First-principles data

| crystal | symmetry | measured | method | remark | magnetic moment [μB/atom] |
|---|---|---|---|---|---|
| orthorhombic Mg₂Ni₅O₈ | Immm | - | r²SCAN+U | the magnetic order is undecided | 0.14 |
| orthorhombic bismuth chromite | Cmcm | BiCrO3 (C2/c): saturation moment per atom = 0.01 μB (in a saturating field, approximate weak net moment of antiferromagnet, below 120 K) | r²SCAN+U | - | 0.00 |
| Pr2O3 | Ia-3 | - | DFT (r2SCAN) | 4f moments left out | 0.00 |
| monoclinic NiFeO(PO₄) | C2/c | - | PBE+U | - | 0.00 |
| orthorhombic palladium(II) fluoride | Pbca | - | hybrid DFT (HSE06) | - | 0.00 |
| Pt3Ga | P63/m | - | DFT (r2SCAN) | - | 0.00 |
| tetragonal ZrCo₄Si₂ | P4₂/mnm | - | DFT (r2SCAN) | - | 0.83 |
| monoclinic TlFe₄S₅ | C2/m | - | DFT (r2SCAN) | - | 0.00 |